| Crystal | Space group | Functional | Incompressibility [GPa] |
|---|---|---|---|
| Ti4SiC2Sb | P-6m2 | SevenNet-l3i5 (machine-learned potential) | 143 |
| Ag4TeS7 | P1 | PET-OMat-S (machine-learned potential) | 21 |
| CsKAg2O4 | C2 | HISS+SOC | 21 |
| NbZrTa2N4 | Pmm2 | PBEsol | 328 |
| BeGaB | F-43m, #216 | vdW-DF2 | 122 |
| Ga4NAs2Sb | I-4 | SevenNet-l3i5+D3(BJ) (machine-learned potential) | 67 |
| Zr3AlC | Pm-3m | N12 | 148 |
| Cd2HgZnSe4 | P3m1 | Stillinger-Weber (force field) | 56 |
| Ca<sub>2</sub>PI | R-3m, #166 | LDA | 41 |
| AgBiOSe | P4/nmm | SevenNet-l3i5+D3(BJ) (machine-learned potential) | 82 |
| Zn<sub>3</sub>IrAu<sub>2</sub> | P4/mmm, #123 | HSE06 | 142 |
| Hf<sub>2</sub>CrPd | Fm-3m, #225 | PBEsol | 168 |
| Zr<sub>3</sub>Ti<sub>3</sub>Mn<sub>2</sub>CoPd<sub>3</sub> | Cmm2, #35 | SevenNet-l3i5 (machine-learned potential) | 137 |
| Sc<sub>5</sub>GaN<sub>6</sub> | P2/m, #10 | PBEsol | 212 |
| BaB<sub>2</sub>GeO<sub>6</sub> | R-3, #148 | MACE-MPA-0 (machine-learned potential) | 105 |
| CaAlNi<sub>4</sub> | F-43m, #216 | PBEsol | 140 |
| InGaAlVAs<sub>4</sub> | Pm, #6 | PBEsol | 66 |
| Si2TeS3 | C2 | PET-MAD-S 1.6 (machine-learned potential) | 28 |
| Sn<sub>4</sub>Ge<sub>2</sub>SeTe<sub>5</sub> | P3m1, #156 | PET-OMat-S (machine-learned potential) | 27 |
| PtPdAl2 | Fm-3m | PBEsol | 188 |
| MgCdZnTe2Se | C2 | PBEsol | 45 |
| FeCoSi<sub>2</sub> | P4/mmm, #123 | HSE06 | 221 |
| La<sub>2</sub>RuGe | Amm2, #38 | PBEsol | 69 |
| YInSe<sub>3</sub> | P3m1, #156 | rev-vdW-DF2 | 33 |